First-principles data

the third intermediate in the aqueous cleavage of the Si-N bond of SiF3-N(SiH3)2 (a cluster model of silicon nitride) by HF, 4 further explicit waters, etchant at 1 mol/L, associative path; at this point: adduct
functional: B3LYP-D4/C-PCM
length of the Si–N bond to the leaving group: 2.005 angstrom
d(Si–O) of the new bond: 1.828 angstrom
angle between the newly formed bond and the leaving-group bond: 87 degrees

am-HfO<sub>2</sub> with a surface OH concentration of 6.7 per nm², surface O atom (bonded to H and Hf, and to Hf of the adsorbate; donating an H bond to O; 1.4 Å below the adsorbate-free surface's top heavy atom) beside the adsorbed product of the step O-H* + O-HfCl3* → (O)2HfCl2* + HCl (earlier: HfCl4 binds at O-H and loses Cl as HCl), 0.84 nm⁻² coverage
functional: r²SCAN ΔSCF on r²SCAN+rVV10 geometries
remark: its lab check passed, but had no case like this; one small patch, and a learned potential made the glass; the product may have lower forms
binding energy E<sub>b</sub> of the oxygen 1s level with respect to the vacuum level of the surface without adsorbates (calibrated to one measured line): 536.19 eV
O 1s CLS relative to the substrate component: 1.84 eV
initial-state contribution to the substrate-referenced oxygen 1s binding-energy shift: 0.88 eV
ΔBE_final(O 1s) vs. substrate peak: 0.96 eV

SiOCN (amorphous, 11 at% H, model formula Si<sub>40</sub>O<sub>40</sub>N<sub>18</sub>C<sub>10</sub>H<sub>14</sub>), reaction Si-O + HCl → Si-Cl + H-O of one molecule with one Si-O bond, at one 1.63 Å bond picked for a low transition state and for a low product, with the attacked Si bonded to 4 O, and the leaving O to 2 Si at an angle of 144° to the bond, at the transition state
functional: r²SCAN+rVV10
remark: the glass is a bond-switching model
imaginary frequency ω<sub>i</sub> of the unstable mode in an otherwise rigid glass: 60 1/cm
Si–O distance (attacked atom to leaving atom): 1.79 angstrom
r(Si_attacked–Cl_molecule): 2.66 angstrom
d(Cl_molecule–H_transferred): 1.78 angstrom
distance between the leaving O and the transferred H: 1.07 angstrom

CH<sub>3</sub>CH<sub>2</sub>OH(ads) → CH<sub>3</sub>CHOH(ads) + H(ads) on Ru(0001) at a Cl precoverage of 5.9 nm⁻², supercell area of 1.02 nm²
functional: r²SCAN+rVV10//rev-vdW-DF2
remark: not checked against measurements
reaction energy for separately adsorbed reactants and products: 0.28 eV

unpassivated clean GaSb(110) surface, reaction GeH4(g) → GeH3* + H* (dissociative adsorption; GeH3 goes to the Ga atom and H to the Sb atom) at two bonded surface atoms (bare Ga and bare Sb), 1.58 nm² supercell
functional: r²SCAN+rVV10
remark: this method missed its lab check on barriers
E<sub>a</sub> from the adsorbed state: 1.01 eV
apparent barrier referenced to separated reactants: 0.67 eV
reverse barrier: 0.72 eV
energetic span of the reaction path (largest rise from any state to a later one): 1.01 eV

amorphous In-Zn oxide (In:Zn = 1:5), O atom (bonded to 2 In and 2 Zn; 2.93 Å from the defect) at an O vacancy (charge 0; the missing O was bonded to 1 In and 3 Zn; nearest metals Zn at 1.3 Å, Zn at 1.5 Å, Zn at 2.1 Å, In at 2.6 Å and In at 3.4 Å)
functional: r2SCAN
remark: not checked against measurements; a learned potential made the glass; includes a lasting rearrangement of the glass; with the core hole its sign may differ
O 1s BE shift (initial state only) vs. mean O BE of the defect-free film: 0.40 eV
initial-state O 1s core-level shift (CLS) from the same atom's binding energy in the pristine structure: 0.09 eV

amorphous Ga-Zn oxide (Ga:Zn = 1:1), O atom (neighbours Ga at 1.92 Å (which has 4 O), Ga at 1.94 Å (4 O), Ga at 2.02 Å (4 O), Zn at 2.05 Å (4 O); 3.96 Å from the defect) at an O vacancy (charge +2; the missing O was bonded to 2 Ga and 1 Zn; nearest metals Ga at 2.0 Å, Ga at 2.1 Å, Zn at 2.5 Å, Ga at 3.3 Å and Ga at 3.4 Å)
functional: r²SCAN with half a core hole
remark: such values missed their lab check; a learned potential made the glass
defect-induced shift of the same atom's O K-edge onset: 0.73 eV
change in oxygen K-edge X-ray absorption centroid energy from that of the same atom without the defect: 0.10 eV

In-Ga-Zn oxide (amorphous, 1:4:1 metal atomic ratio), In atom (bonded to 5 O at 2.08 to 2.34 Å), pristine structure from quench run 4
functional: r²SCAN with semicore states
remark: such values missed their lab check, which had only other elements; a learned potential made the glass
¹¹⁵In nuclear quadrupole coupling constant (C_Q): -298 MHz

the reaction Si3H8* → SiH3SiH2* + SiH3* on Si-terminated CoSi2(111) precovered with 1.3 iPr-amd per nm², 1.49 nm² cell, iPr-amd: N,N'-diisopropylacetamidinate
functional: harmonic transition-state theory on RPBE//rev-vdW-DF2
remark: a lower path, on which other bonds change too, may exist; only an estimate, as no saddle converged; the reactant is unbound in this method, so this means little
log10 of the forward rate constant in s⁻¹ at 200 °C: -5.4
log10 of the forward rate constant in s⁻¹ at 300 °C: -2.5
log10 of the forward rate constant in s⁻¹ at 400 °C: -0.4

ordered Ga<sub>0.5</sub>Al<sub>0.5</sub>Sb (space group P-4m2), Si on the Sb site, chemically ordered alloy
functional: DD-RSH-CAM + a hydrogenic model with r²SCAN's band mass
remark: spin-orbit coupling matters here, and is left out; this method missed its lab check
(0/−1) thermodynamic transition level above the valence band edge: 0.02 eV
(0/−1) thermodynamic transition level below the conduction band edge: 1.14 eV

bixbyite In2O3 (space group Ia-3), Al on In's site next to Zn on In's site, charge -1, on the In site with 6 O at 2.18 Å and the In site with 6 O at 2.13 to 2.23 Å, atom: Zn with 6 O at 2.06 to 2.35 Å, part of the defect
functional: HSE06 ΔSCF on r²SCAN geometries
remark: such values missed their lab check, which had only other elements
ΔE<sub>B</sub>(Zn 2p) relative to Zn_In (q = -1): 0.16 eV

wurtzite GaN, complex of Mn on the Ga site and Cd on the Ga site, charge -1, spin 2, about Cs symmetry, nucleus: Ga with 4 N at 1.91 to 1.95 Å, 3.21 Å from the atom with the most spin, mean of 2 alike
functional: r²SCAN on HSE06 geometries
remark: the isotropic part lacks core polarization; in a test radical the isotropic part was over 25% off the all-electron value
isotropic hf interaction constant a of ⁶⁹Ga: 12.8 MHz
Ga-69 dipolar hyperfine constant A<sub>dip</sub> (A∥ = A<sub>iso</sub> + 2A_dip): 0.74 MHz

a-In-Ga-O (cation ratio In:Ga = 2:1), O atom (bonded to 1 In and 2 Ga; 3.27 Å from the defect) at interstitial H (charge -1; as a hydroxyl; nearest metals In at 2.5 Å, Ga at 2.7 Å, In at 2.8 Å, In at 2.8 Å and Ga at 2.9 Å)
functional: r2SCAN
remark: not checked against measurements; a learned potential made the glass; it may ionize in a larger cell; metals trap two of the electrons, and in HSE06 such forms are almost never as stable as charge +1; includes a lasting rearrangement of the glass; without the cell's charged background, about 0.2 eV higher per unit of positive charge; with the core hole its sign may differ
O 1s BE shift (initial state only) vs. mean O BE of the defect-free film: 0.37 eV
initial-state O 1s core-level shift (CLS) from the same atom's binding energy in the pristine structure: -0.10 eV

clean Ta(110), ordered monolayer of the thiol C11H22S (R-SH → RS* + ½ H2, R = undec-10-enyl), areal density 5.21 nm⁻², 2-molecule supercell
functional: optB88-vdW on rev-vdW-DF2 geometries
remark: not checked against measurements; noisy by about 0.05 eV
φ (uncoated substrate): 4.99 eV

monoclinic ZrO<sub>2</sub>, Mn interstitial defect, at the energy minimum of the migration path
functional: PBEsol
remark: a rival form or path lies close; the supercell may bias an open shell's anisotropy; not checked against measurements
lowest principal value of the force dipole tensor at defect charge q = +2, Fermi level at the top of the valence band (positive when it dilates the crystal): 2.5 eV
intermediate principal component of the defect elastic dipole in charge state +2, Fermi energy at the valence-band maximum, positive for a defect that expands the host: 7.3 eV
largest principal elastic dipole component, q = +2, Fermi level referenced to and set at the VBM (positive sign for lattice dilation): 12.7 eV

SiCl<sub>4</sub> adsorbed on the Si-terminated Mo<sub>3</sub>Si(110) surface pre-covered by 7.4 Br nm⁻², supercell area of 1.35 nm²
functional: rev-vdW-DF2
remark: this method missed its lab check on clean surfaces
surface binding energy of the adsorbate, E<sub>b</sub> (negative if bound): -0.34 eV
weakening of adsorption relative to the clean surface (positive if weaker): 0.10 eV